Computed values

Si: the Si(001) surface with 1 C and 2 O added, structure 3de8dd by our DFT code (PBEsol) => energy from the start -1.89 eV
rhombohedral Pd4Zr3 (R-3, No. 148) by r2SCAN meta-GGA => density 9.19 g/cm³, energy above competing phases 19 meV/atom, cohesive energy 5.50 eV/atom, states at Fermi level 0.55 per eV per atom
rhombohedral AlBa2SbO6 (R-3m, No. 166) by r2SCAN meta-GGA => density 6.43 g/cm³, energy above competing phases 6 meV/atom, cohesive energy 5.44 eV/atom
rhombohedral YNa3H2O2 (R-3m, No. 166) by r2SCAN meta-GGA => energy of formation -1.67 eV per atom
trigonal ordered Sc0.25Ga0.75N (P3m1, No. 156) by HSE06 hybrid DFT => theoretical band gap 3.32 eV
monoclinic SbO5As (C2/c, No. 15) by r²SCAN+rVV10 => density-of-states mass of the electrons 0.44 mₑ, electron mass in the lightest direction 0.41 mₑ, electron mass in the heaviest direction 0.49 mₑ, electrons' distance to the next band at their edge 2.44 eV, density-of-states mass of the holes 5.52 mₑ, hole mass in the lightest direction 2.40 mₑ
rhombohedral LaHCl (R-3m, No. 166) by r²SCAN+rVV10 => net moment 0.00 μB per atom
GaN: GaN with 1 F, 1 N and 1 Si added, and 1 Ga removed, structure 7cd6f6 by our DFT code (PBEsol) => energy from the start -0.99 eV
BaRh2 (P63/mmc) by r2SCAN meta-GGA => net moment 0.00 μB per atom
GaAs:Be (N_Be = 10^19.1 cm⁻³, T_growth = 700 °C, anion share = 0.6) by VASP (PBEsol with hybrid band edges) => log10 of the holes per cm³ 19.10, acceptor level 0.0202 eV, supersaturation -0.336 eV
hexagonal NbNaO2 (P63/mmc, No. 194) by r2SCAN meta-GGA => mean surface energy of the equilibrium shape 1.49 J/m², share of the equilibrium shape on its main form of face 36 %, flatness of the equilibrium shape 1.29, elongation of the equilibrium shape 1, sphericity of the equilibrium shape 0.88, formation energy of a 5 nm particle -2.329 eV per atom
monoclinic calcium peroxide (C2/c, No. 15) by r²SCAN+U, scaled to measurement => energy of Mn²⁺'s emission from r2SCAN+U 1.42 eV
tetragonal FeMnSr2O6 (P4/mmm, No. 123) by r²SCAN+U => density 5.59 g/cm³, energy above competing phases 26 meV/atom, states at Fermi level 0.26 per eV per atom
4H-germanium (P63/mmc, No. 194), (10-11) surface by r²SCAN+rVV10 => semilocal electron affinity 4.26 eV, semilocal ionisation energy 4.54 eV [expt.: Ge (diamond structure, Fd-3m): electron affinity = 4 eV (298 K); Ge (phase not stated): ionisation energy = 4.8 eV (photothreshold)]
rock salt yttrium monoxide by GGA-PBE => density 6.21 g/cm³, energy above competing phases 201 meV/atom, cohesive energy 6.43 eV/atom, states at Fermi level 0.41 per eV per atom
calcite-type zinc carbonate by r²SCAN+rVV10 => hole self-trapping energy 0.33 eV, depth of the self-trapped hole's level 1.08 eV